Simulation summary

Ba2NH (P-3m1), (11-20) surface, 9.6 Å film | MS1 | ionization potential: 1.72 eV
WCo2Ni (I-4m2), (100) surface, 3.5 Å film | DFT (r2SCAN) | net spin moment: 0.97 Bohr magnetons per atom
AgBiF4 (P4/mmm) | hybrid DFT (HSE06) | formation enthalpy: -2.03 eV per atom
HfAgCuIn (F-43m) | DFT (PBEsol) | density of states N(E) averaged over approximately EF ± 0.2 eV: 0.341 states/eV per atom | mean magnitude of the group velocity on the Fermi surface: 7.116 10⁵ m/s | VRH shear modulus G: 37.51 GPa | Young's modulus E in the Hill approximation: 102.7 GPa | elastic constant C11: 150.6 GPa | elastic constant C12: 119.9 GPa